{"compound": "ordered Cd0.875Hg0.125S0.5Se0.5", "space_group": "P1", "system": "neutral point defect v_Cd (site 3 of 7), 32-atom cell, from the pure elements", "method": "HSE06", "remark": "doubtful: it includes the strain energy of another functional's geometry", "formation enthalpy [eV]": 4.76}
{"compound": "Ni6AuCu2Sn3", "space_group": "I4/mmm", "system": "neutral point defect H_i, 24-atom cell, from the pure elements", "method": "r2SCAN-L", "remark": "doubtful: it includes the strain energy of another functional's geometry", "formation enthalpy [eV]": 0.54}
{"compound": "Ru3P2", "space_group": "P-3m1", "system": "neutral point defect Ru_P, 30-atom cell, P-rich", "method": "PBEsol", "formation enthalpy [eV]": 4.86}
{"compound": "Ga4Al3P3As4", "space_group": "R3m", "system": "neutral point defect v_As (site 3 of 4), 42-atom cell, from the pure elements", "method": "r2SCAN+rVV10", "formation enthalpy [eV]": 4.20}
{"compound": "CsSnF3", "space_group": "Pnma", "system": "neutral point defect v_Cs, 40-atom cell, from the pure elements", "method": "HSE06", "remark": "doubtful: it includes the strain energy of another functional's geometry", "formation enthalpy [eV]": 4.68}
{"compound": "AlB4P3As2", "space_group": "R3m", "system": "neutral Al vacancy, 70-atom cell, from the pure elements", "method": "MACE-MPA-0 (machine-learned potential)", "formation enthalpy [eV]": -0.21}
{"compound": "SrLaRh2N2", "space_group": "P-4m2", "system": "neutral point defect v_Sr, 24-atom cell, from the pure elements", "method": "PET-OMat-S (machine-learned potential)", "formation enthalpy [eV]": 3.52}
{"compound": "TaCuAl6", "space_group": "P4/mmm", "system": "neutral point defect v_Al (next to 8 Al, 2 Cu and 2 Ta), 32-atom cell, from the pure elements", "method": "PBEsol", "formation enthalpy [eV]": 0.63}
{"compound": "TaMo4", "space_group": "I4/mmm", "system": "neutral point defect v_Ta, 25-atom cell, Ta-rich", "method": "PBEsol", "formation enthalpy [eV]": 4.52}
{"compound": "Mg3YCu8", "space_group": "P1", "system": "neutral point defect v_Mg (next to 12 Cu, 1 Mg and 3 Y), 36-atom cell, from the pure elements", "method": "PBEsol", "formation enthalpy [eV]": 1.31}
{"compound": "MoPtNi2", "space_group": "I4/mmm", "system": "neutral point defect v_Ni, 32-atom cell, from the pure elements", "method": "vdW-DF-cx", "remark": "doubtful: it includes the strain energy of another functional's geometry", "formation enthalpy [eV]": 2.05}
{"compound": "TaMnIrRh", "space_group": "I-4m2", "system": "neutral point defect v_Mn, 32-atom cell, from the pure elements", "method": "r²SCAN", "remark": "doubtful: it includes the strain energy of another functional's geometry", "formation enthalpy [eV]": 1.51}